Crystal  Symmetry  Case  Functional  Remark  Result  observed
ZrScRu2Co4C2  I4/mmm  -  MACE-MPA-0 (machine-learned potential)  -  volume per atom 12.0 Å3/atom  -
strontium calcium platinum silicide Sr$_2$CaPt$_3$Si$_6$  C2/m, no. 12  -  TM  -  density of electronic states g(E) within roughly 0.4 eV on either side of the Fermi level 0.310 states/eV per atom  -
tin silicide SnSi$_5$  I$\bar{4}$m2, no. 119  uniaxially strained by +3.6% along [110], zero transverse strain  TASK  -  calculated smallest valence-to-conduction band gap at the same k-point 0.581 eV  -
Mg2CuGa3  Pmm2  -  PBEsol  -  ΔE$_f$ -0.14 eV atom⁻¹  -
calcium nickel ruthenium silicide CaNiRuSi$_2$  I$\bar{4}$m2, no. 119  -  r2SCAN-L  -  ΔE$_f$ -0.68 eV atom⁻¹  -
gamma-tellurium dioxide  -  uniaxially strained by -3.6% along [100], zero transverse strain  PBEsol  -  total (electronic + ionic) dielectric constant 20.0  unstrained TeO2 (P41212): static permittivity = 23.44 (single crystal)
Cs4BeSb2  R-3m  -  r2SCAN+D3(BJ)-ATM  -  m$_h$* (harmonic average over directions) 1.376 m_e  -
cesium palladium hydride Cs$_2$PdH$_4$  P4$_2$/mnm, no. 136  -  optPBE-vdW  -  volume per atom 24.6 Å3/atom  -
Cu$_4$TiTe$_3$S  Cm, no. 8  -  PBEsol  doubtful  total (electronic + ionic) dielectric constant 13.9  -
AlB$_2$N$_3$  Cm, no. 8  external pressure of 7.5 GPa  r2SCAN+rVV10  without LO-TO splitting  maximum zone-center phonon frequency (no LO-TO splitting) 1349 cm-1  -
Ag5Al  P4/mmm  at 6 GPa  r²SCAN  -  density of electronic states g(E) within roughly 0.2 eV on either side of the Fermi level 0.264 states/eV per atom  -
Sc2AgSn  Fm-3m  on the lattice of Y2AgSn  HSE06  -  density of electronic states g(E) within roughly 0.2 eV on either side of the Fermi level 0.779 states/eV per atom; mean magnitude of the group velocity on the Fermi surface 3.284 10⁵ m/s  -
HfAuIn  F-43m  -  PBEsol  -  ΔE$_f$ -0.45 eV atom⁻¹  -
Sc$_4$SiSe$_3$  I4/mmm, no. 139  uniaxially strained by +2% along [100], zero transverse strain  PET-OMAD-S (machine-learned potential)  -  lowest optical-branch frequency at the BZ center (negative for an imaginary mode) 88.85 cm-1  -
Pb5S2Se3  I4/mmm  +3% biaxial strain in the (001) plane, other dimensions held  PET-OMAD-S (machine-learned potential)  -  strain-induced change in total energy 19.10 meV/atom; average in-plane stress (tensile positive) 3.444 GPa  -
lutetium scandium bismuth oxide Lu$_2$ScBiO$_6$  R3, no. 146  -  r²SCAN  -  total (electronic + ionic) dielectric constant 26.8  -
CaNiAsN  P4/nmm  -  r²SCAN  -  cell parameter a 3.691 Å; c 8.664 Å; D$_{calc}$ 5.282 g cm⁻³; average nearest-neighbor distance ⟨d$_{NN}$⟩ 2.062 Å  -
Ge$_2$MoSiO$_6$  R3, no. 146  -  PBEsol+SOC  -  density of electronic states g(E) within roughly 0.4 eV on either side of the Fermi level 0.320 states/eV per atom; maximum site-projected spin moment 1.605 μ_B; largest single-atom μ$_{orb}$ (magnitude) 0.079 μ_B  -
tantalum niobium selenide TaNbSe  P4/nmm, no. 129  -  optB88-vdW  -  density of electronic states g(E) within roughly 0.4 eV on either side of the Fermi level 0.573 states/eV per atom  -
Nb3Au  Pm-3n  -1.5% biaxial strain in the (111) plane  r²SCAN  -  lowest optical-branch frequency at the BZ center (negative for an imaginary mode) 78.80 cm-1  -
cadmium hafnium oxide Cd$_2$HfO$_4$  C2/m, no. 12  biaxially strained by +0.75% in the (001) plane  PET-MAD-S 1.6 (machine-learned potential)  -  lowest optical-branch frequency at the BZ center (negative for an imaginary mode) 58.83 cm-1  -
LaAuGa3  I4mm  -  r²SCAN  -  density of electronic states g(E) within roughly 0.2 eV on either side of the Fermi level 0.265 states/eV per atom; unscreened plasma energy averaged over polarisation directions 4.248 eV; intraband plasma energy for polarisation parallel to the basal plane 4.352 eV; c-axis Drude plasma frequency 4.031 eV; orientationally averaged ρλ figure of merit 21.42 10⁻¹⁶ Ω m²; resistivity–mean free path product in the basal plane 20.37 10⁻¹⁶ Ω m²  -
sodium silver fluoride NaAgF$_2$  R$\bar{3}$m, no. 166  -  PBEsol  -  ΔE$_f$ -1.80 eV atom⁻¹  -
AlB$_3$N$_4$  P$\bar{4}$3m, no. 215  -  PBEsol  without LO-TO splitting  maximum zone-center phonon frequency (no LO-TO splitting) 1019 cm-1  -